- VRu2NiSi4 (Pm): GGA-PBEsol mean bond length between the V site and its 11 nearest neighbours 2.643 Å